DFT results

AcBr2F (P63/mmc, no. 194) by r2SCAN → electronic contribution to the dielectric constant from r2SCAN 3.21